Calculations on triclinic HfNbSn2S4Se4 (P-1, No. 2) with rev-vdW-DF2 (remark: doubtful: it includes the strain energy of another functional's geometry) yield an alloy formation enthalpy from the C2/m parent compounds HfSnS2Se2 and NbSnS2Se2 of -0.040 meV atom⁻¹.